First-principles data

| compound | space group | case | method | remark | ΔE_f [eV atom⁻¹] | measured |
|---|---|---|---|---|---|---|
| CaCu5-type YCo₅ | - | - | PBEsol | - | -0.09 | - |
| TiNbH₄ | R-3m, #166 | - | PET-OMat-S (machine-learned potential) | - | -0.38 | - |
| TaTi₂ReS₈ | P2/m, #10 | - | r²SCAN | doubtful: it includes the strain energy of another functional's geometry | -1.11 | - |
| CrNbTe₄ | Cmmm, #65 | - | MACE-MPA-0 (machine-learned potential) | - | -0.18 | - |
| Ge₂S₃Se | P3m1, #156 | - | PET-OMAD-S (machine-learned potential) | doubtful: it includes the strain energy of another functional's geometry | -0.25 | - |
| SbFeO₃ | R3c, #161 | FM state | LDA | - | -1.48 | - |
| Mg₂Zn₂Se₃Te | Pm, #6 | - | PET-OMAD-S (machine-learned potential) | - | -0.85 | - |
| Cs₂VPbI₆ | Fm-3m, #225 | - | PET-OMat-S (machine-learned potential) | - | -1.05 | - |
| SnGe₈Si | Cm, #8 | - | PBEsol | - | 0.03 | - |
| CuGeAs | F-43m, #216 | - | PBE | - | 0.09 | - |
| BaAgVF₆ | P-31c, #163 | - | PBE+U | - | -3.13 | - |
| In7N2P3As2 | Imm2 | - | PW91 | - | -0.08 | - |
| BaCo₂SbBi | P4/nmm, #129 | - | PBE | - | -0.18 | - |
| MnFe₂Ni₉ | P4/mmm, #123 | - | LDA | - | -0.06 | - |
| WCrO6 | - | sheet | SCAN | doubtful: it includes the strain energy of another functional's geometry | -1.84 | - |
| WMo3Se2Te6 | P3m1 | - | rev-vdW-DF2 | - | -0.27 | - |
| AgGaSeTe | Cm, #8 | - | PBEsol+D3(BJ) | doubtful: it includes the strain energy of another functional's geometry | -0.09 | - |
| HfZr₃Mo₂N₆ | P-3m1, #164 | - | PBEsol | - | -1.20 | - |
| LaSi2TaO8 | I-4m2 | - | PW91 | doubtful: it includes the strain energy of another functional's geometry | -2.83 | - |
| InBPAs | Pmm2, #25 | - | PBE | - | 0.14 | - |
| stishovite (SiO2) | P42/mnm | - | LDA | - | -3.16 | formation enthalpy -874.4 kJ/mol, or -3.0207 eV/atom (stishovite, 298 K) |
| Mn₂TlIn₃O₈ | R3m, #160 | - | PBE+U | - | -1.83 | - |
| Ca12GdAl14 | C2/m | - | PBE+U | - | -0.26 | - |
| BaMoP2O8 | C2/m | - | LAK | doubtful: it includes the strain energy of another functional's geometry | -2.69 | - |